DFT results

Q: What does SCAN give for tetragonal Ga4Al2P3As3 (space group #115) (remark: doubtful: it includes the strain energy of another functional's geometry)?
A: The E_form is -0.49 eV per atom.

Task: estimate the HSE06 result for a neutral ruthenium-on-germanium antisite defect in tetragonal Ru4Zn2GaGe (ruthenium zinc gallium germanide) (space group #123) (32-atom cell).
Answer: DOS within ~0.4 eV of E_F 0.805 states/eV per atom

Q: What does rev-vdW-DF2 give for Se substituting for S (3-fold site) in Sb2STe2 (space group Cm) (1 in 6)?
A: The substitution energy is 0.03 eV.

Q: What does HSE06 give for orthorhombic CaAs2 (calcium arsenide) (space group #62)?
A: The calculated E_g is 0.00 eV.